Calculated properties

Formula	Symmetry	Case	Method	Remark	Result
Si5C2Ge2Sn	R3m	B substituting for C (site 1 of 2), 25% B	r²SCAN	-	a-axis length 3.625 Å; cell parameter along the c axis 46.66 Å; ⟨dNN⟩ (dopant site, 4-fold coordination) 2.103 Å; relative variation of the volume per atom 0.909 %
Li5Al4	P-3m1	(11-20) facet, thickness t = 4.5 Å	PBE+D3(BJ)	-	WF 3.00 eV
InGa4Al3Sb4As4	Pm	-	GGA-PBEsol	-	mixing energy relative to InGa4Al3As8 and InGa4Al3Sb8 in the Pm structure 29.41 meV/atom
AgIn	P3m1	(11-20) surface, 6.2 Å film	DFT-LDA	-	calculated bandgap 0.00 eV
TaNbP2	Imm2	neutral Nb-on-P antisite (next to 2 Nb and 4 Ta), 36-atom cell, from the pure elements	GGA-PBEsol	doubtful: it includes the strain energy of another functional's geometry	E_f 4.94 eV
TaNbN2	P-3m1	(10-10) facet, thickness t = 10.0 Å	GGA-PBE	-	density of states within about 0.2 eV of the Fermi energy 0.375 states/eV per atom
alpha-quartz GeO2	P3221	(0001) facet, thickness t = 5.7 Å	GGA-PBEsol	-	average nearest-neighbor distance 1.721 Å; vertical distance between the film's topmost and bottommost nuclei 4.821 Å; shortest nearest-neighbor distance 1.656 Å
Tl3AsSe3	R3m	(11-20) surface, 14.6 Å film	MACE-MPA-0 (machine-learned potential)	-	γ_surf 0.19 J/m^2
2H-WSe2	P63/mmc	P substituting for Se, 1 in 16	PBE+D3(BJ)	-	a-axis length 3.281 Å; cell parameter along the c axis 12.58 Å; ⟨dNN⟩ (dopant site, 3-fold coordination) 2.412 Å; relative variation of the volume per atom -1.295 %
monoclinic CoGe	-	(100) facet, thickness t = 17.1 Å	GGA-PBEsol	-	γ_surf 2.05 J/m^2
RuVO4	Cmmm	(100) facet, thickness t = 9.8 Å	GGA-PBEsol	-	WF 5.29 eV
SnSSe	P2/m	-	PET-OMAD-S+D3(BJ) (machine-learned potential)	-	volume per atom 22.4 Å³/atom
Si2C	Fd-3m	-	non-SCC DFTB (tight binding)	-	volume per atom 16.0 Å³/atom
fluorite-type Al2Cu	-	-	PBE+D4	-	density of states within about 0.2 eV of the Fermi energy 0.281 states/eV per atom; Fermi-surface average of vF 11.45 10⁵ m/s
HfSiZrTiO8	Pmm2	-	GGA-PBE	-	average distance from Si to its 5 nearest neighbors 1.784 Å
Sr2MgH6	P-3m1	(10-10) surface, 9.4 Å film	PBE0@PBE	-	calculated bandgap 3.07 eV